{"compound": "the reactant complex of the gas-phase ligand exchange Sc(C2H5)Br2 + Zn(C2H5)2 → Sc(C2H5)2Br + Zn(C2H5)Br", "system": "singlet", "method": "ωB97X-D3(BJ)", "scissile Sc–Br bond distance [Å]": 2.51, "Sc-Br Mayer bond order (bond broken by the reaction)": 0.90, "scissile Zn–C bond distance [Å]": 2.27, "Zn-C Mayer bond order (bond broken by the reaction)": 0.38, "scandium–carbon distance for the bond that the reaction forms [Å]": 2.20, "Mayer bond order of the Sc–C bond formed in the reaction": 0.73}
{"compound": "the reactant complex of the gas-phase ligand exchange ScBr3 + SiCl4 → ScBr2Cl + SiBrCl3", "system": "singlet", "method": "ωB97X-D3(BJ)", "scissile Sc–Br bond distance [Å]": 2.43, "Sc-Br Mayer bond order (bond broken by the reaction)": 1.05, "scissile Si–Cl bond distance [Å]": 2.09, "Si-Cl Mayer bond order (bond broken by the reaction)": 0.99, "scandium–chlorine distance for the bond that the reaction forms [Å]": 2.62, "Mayer bond order of the Sc–Cl bond formed in the reaction": 0.37}
{"compound": "gas-phase insertion reaction of SiHCl with ScBr3 giving Sc(SiHBrCl)Br2", "method": "ωB97X-D3(BJ)", "length of the reacting Sc–Br bond in the first reactant [Å]": 2.41, "Mayer bond index for the Sc-Br bond that reacts in the first reactant": 1.12, "Hirshfeld charge q_Sc in reactant 1 [e]": 0.59}